DFT results

TiCo2P2 (P-3m1) by PET-OMat-S (machine-learned potential) => bulk elastic modulus 171 GPa
tetragonal FrLiZnPo2 (I-4m2) by DFT-PBEsol => bulk elastic modulus 21 GPa
orthorhombic Mn4CoNi3 (Fmm2) by DFT-r2SCAN (remark: not the ground state; doubtful) => bulk elastic modulus 284 GPa
monoclinic Cs2SrPb2Se4 (C2/m) by MACE-MPA-0 (machine-learned potential) => bulk elastic modulus 13 GPa